DFT results

| Formula | System | Method | Remark | ⁶⁷Zn Fermi contact coupling constant [MHz] | ⁶⁷Zn hyperfine tensor eigenvalue closest to zero [MHz] | ⁶⁷Zn HFC tensor principal value of intermediate magnitude [MHz] | ⁶⁷Zn hyperfine tensor eigenvalue of greatest magnitude [MHz] |
|---|---|---|---|---|---|---|---|
| a-In–Ga–Zn–O with cation ratio In:Ga:Zn = 1:1:2 | Zn atom (neighbours O at 1.88, 1.93 and 2.10 Å; H at 1.80 Å; nearest metal In at 2.75 Å; 1.8 Å from the defect) at an O vacancy holding one H (charge 0; as H on metal; the missing O was bonded to 3 In and 1 Zn; nearest metals Zn at 1.9 Å, In at 2.0 Å, In at 2.3 Å, In at 2.6 Å and Zn at 3.7 Å) | DFT-r2SCAN | not checked against measurements; a learned potential made the glass; it may ionize in a larger cell; the isotropic part lacks core polarization; this form is never the stable one in HSE06 | 38.8 | 34.3 | 38.5 | 43.5 |
| amorphous InGaZnO$_{4}$ with a low mass density of 4.75 g cm⁻³ | Zn atom (neighbours O at 1.94, 1.99, 2.00 and 2.02 Å; nearest metal Zn at 2.83 Å; 3.67 Å from the defect) at an O vacancy (charge +1; the missing O was bonded to 2 In and 1 Zn; nearest metals In at 2.1 Å, Zn at 2.4 Å, Zn at 2.8 Å, Zn at 3.7 Å and Ga at 4.0 Å) | HSE06 on r2SCAN geometries | not checked against measurements; a learned potential made the glass; the isotropic part lacks core polarization; this form is never the stable one in HSE06 | 12.0 | 11.4 | 11.6 | 13.0 |
| amorphous In-Ga-Zn oxide (In:Ga:Zn = 2:3:1) | Zn atom (neighbours O at 1.96, 2.06, 2.12 and 2.22 Å; H at 1.73 Å; nearest metal In at 2.87 Å; 1.73 Å from the defect) at an O vacancy with one H 2.3 Å away (charge 0; as H on metal; the missing O was bonded to 2 In and 1 Ga; the metals nearest to the vacant site are Ga at 1.6 Å, In at 1.9 Å, In at 3.3 Å, In at 3.4 Å and Ga at 3.6 Å) | LAK on r2SCAN geometries | not checked against measurements; a learned potential made the glass; the isotropic part lacks core polarization; this form is never the stable one in HSE06 | 8.5 | 7.6 | 8.0 | 9.8 |
| a-In–Ga–Zn–O with cation ratio In:Ga:Zn = 1:1:4 | Zn atom (neighbours O at 1.93, 1.96 and 2.01 Å; H at 1.75 Å; nearest metal Ga at 2.94 Å; 1.75 Å from the defect) at an O vacancy holding one H (charge 0; as H on metal; the missing O was bonded to 1 Ga and 2 Zn; nearest metals Ga at 1.9 Å, Zn at 2.0 Å, Zn at 2.3 Å, In at 2.8 Å and Zn at 3.5 Å) | HSE06 on r2SCAN geometries | not checked against measurements; a learned potential made the glass; it may ionize in a larger cell; the isotropic part lacks core polarization; this form is never the stable one in HSE06 | 8.5 | 7.6 | 8.1 | 9.9 |